formula & symmetry & method & result \\
\hline
orthorhombic PdS$_2$ & - & HSE06 with spin-orbit coupling & excess of the least direct gap over the band gap by HSE06 with spin-orbit coupling 0.84 eV; narrowing of HSE06's band gap by spin-orbit coupling 0.00 eV \\
orthorhombic Ba$_2$Bi$_3$Cs$_3$Sr & Amm2 & HSE06 with spin-orbit coupling & excess of the least direct gap over the band gap by HSE06 with spin-orbit coupling 0.00 eV; narrowing of HSE06's band gap by spin-orbit coupling 0.24 eV \\
Pd2S3 & Pmmn & HSE06 with spin-orbit coupling & excess of the least direct gap over the band gap by HSE06 with spin-orbit coupling 0.12 eV; narrowing of HSE06's band gap by spin-orbit coupling 0.01 eV \\
monoclinic Ba$_4$GaLiSb$_4$ & P2$_1$ & HSE06 with spin-orbit coupling & excess of the least direct gap over the band gap by HSE06 with spin-orbit coupling 0.00 eV; narrowing of HSE06's band gap by spin-orbit coupling 0.17 eV \\
monoclinic CdGeNa$_2$S$_4$ & Pc & HSE06 with spin-orbit coupling & excess of the least direct gap over the band gap by HSE06 with spin-orbit coupling 0.05 eV; narrowing of HSE06's band gap by spin-orbit coupling 0.00 eV \\
monoclinic GeSSe$_2$ & Cc & HSE06 with spin-orbit coupling & excess of the least direct gap over the band gap by HSE06 with spin-orbit coupling 0.28 eV; narrowing of HSE06's band gap by spin-orbit coupling 0.06 eV \\
TlAuSe & Pmma & HSE06 with spin-orbit coupling & excess of the least direct gap over the band gap by HSE06 with spin-orbit coupling 0.36 eV; narrowing of HSE06's band gap by spin-orbit coupling 0.21 eV \\
rhombohedral Ba$_5$Pb$_2$Te$_4$ & R$\bar{3}$m & HSE06 with spin-orbit coupling & excess of the least direct gap over the band gap by HSE06 with spin-orbit coupling 0.06 eV; narrowing of HSE06's band gap by spin-orbit coupling -0.30 eV; band gap by HSE06 without spin-orbit coupling 0.00 eV \\
tetragonal AsBSi$_2$ & I$\bar{4}$2d & HSE06 with spin-orbit coupling & excess of the least direct gap over the band gap by HSE06 with spin-orbit coupling 0.00 eV; narrowing of HSE06's band gap by spin-orbit coupling 0.05 eV \\
trigonal LiS$_2$Tl & P$\bar{3}$m1 & HSE06 with spin-orbit coupling & excess of the least direct gap over the band gap by HSE06 with spin-orbit coupling 0.46 eV; narrowing of HSE06's band gap by spin-orbit coupling 0.00 eV \\
Hg3(BH4)2Te2 & P1 & HSE06 with spin-orbit coupling & excess of the least direct gap over the band gap by HSE06 with spin-orbit coupling 0.13 eV; narrowing of HSE06's band gap by spin-orbit coupling 0.06 eV \\